DFT results

Formula	Space group	Functional	Calculated band gap [eV]
Li<sub>5</sub>AsO	C2/m	r2SCAN+rVV10	1.90